Computed values

At the HSE06 hybrid DFT level, NiCu(001) in I4_1/amd (slab thickness = 12.2 Å) shows a density of states N(E) averaged over approximately EF ± 0.2 eV of 0.174 states/eV per atom, a spin polarization near the Fermi level of -8.74 % and a max. atomic spin moment ms of 0.946 μB.